| Compound | Space group | Theory | Calculated band gap [eV] |
|---|---|---|---|
| orthorhombic Mo5Ni6Al | Immm, orthorhombic | r2SCAN meta-GGA | 0.00 |